Simulation summary

Calculations on gaseous RhHCl4 with ωB97X-D3(BJ) (remark: a species has a lower, rearranged form) yield a μ_tot of 1.36 D. With r2SCAN meta-GGA, we obtain for the H-N pair (interstitial H and interstitial N) in Ta (elemental tantalum) in Im-3m (108-site supercell, 3.74 Å apart, sharing 1 host neighbour, H beside 4 Ta, N beside 6 Ta) a relaxation volume change ΔV_rel on pairing of -0.1 Å^3, a maximum host-atom displacement of 0.38 Å, a H Bader charge of -0.70 e, a minimum H-Ta distance of 1.91 Å, a N Bader charge of -1.78 e and a minimum N-Ta distance of 2.03 Å. Calculations on the gas-phase electron-impact dissociative ionization BiOF + e⁻ → F⁺ + BiO + 2e⁻ with PBE0-D3(BJ)//ωB97X-D3(BJ) (remark: not checked against measurements) yield a thermochemical onset at 0 K of 21.26 eV. Calculations on randomly placed N atoms on C sites in TaC (tantalum(IV) carbide) in Fm-3m (2.9 per 100 lattice sites, or 6% of the C sites) with DFT (PBEsol) yield a shortest N–N distance of 3.11 Å, a shortest N–C distance of 3.11 Å, a shortest N–Ta distance of 2.21 Å, a shortest C–C distance of 3.11 Å, a shortest C–Ta distance of 2.15 Å and a shortest Ta–Ta distance of 3.05 Å. With harmonic transition-state theory on RPBE//rev-vdW-DF2, we obtain for Mo(N(CH3)2)2* → Mo(N(CH3)2)* + N(CH3)2* on the Mo(321) surface a log10 of the rate constant of the forward reaction in s⁻¹ at 200 °C of 8.6, a log10 of the rate constant of the forward reaction in s⁻¹ at 300 °C of 9.3, a log10 of the rate constant of the forward reaction in s⁻¹ at 400 °C of 9.8 and a log10 kb (s⁻¹ per site, unit coverages) at 300 °C of 2.2. Calculations on Os(Ga) in InGaZnO4 (indium gallium zinc oxide) in P2/m (Ga and Zn ordered in rows, charge +3, spin 1, about Cs symmetry, nucleus: Ga with 4 O at 1.83 to 1.93 Å, 3.28 Å from the atom with the most spin) with PBEsol on HSE06 geometries (remark: the isotropic part lacks core polarization) yield a ⁶⁹Ga isotropic hyperfine coupling of 29.4 MHz and a dipolar hyperfine coupling T(⁶⁹Ga) (A∥ = A_iso + 2T) of 1.70 MHz. Calculations on the gas-phase dissociation CF3OCH3 → CF3O + CH3 (parent molecule: methyl trifluoromethyl ether) with r²SCAN-D4//ωB97X-D3(BJ) (remark: not checked against measurements) yield a BDE(0 K) of 3.76 eV. With HSE06-D3(BJ)//r²SCAN+rVV10 with a ωB97M-V cluster correction, we obtain for the etch step (*O)2SiF2 + H2O(g) → (*O)SiF2(OH) + *OH (H2O breaking the Si-O back bond; once the site has reacted with 1 HF) on a-SiO2 slab carrying 1.4 free OH per nm² of surface (at the Si that starts bonded to F at 1.58, F at 1.58, O at 1.59 and O at 1.60 Å, whose 1.60 Å bond breaks, 1.45 nm² cell) (remark: r2SCAN+rVV10 missed its lab check on barriers; one patch of a glass that a learned potential made; one site of one small amorphous model; the surface is metastable, as it has a lower form) an activation barrier relative to the adsorbed reactants of 1.14 eV, an E(TS) − E(separated reactants) of 0.74 eV, an Ea,rev of 0.82 eV and an overall barrier height (largest energy of any state relative to any preceding state) of 1.14 eV.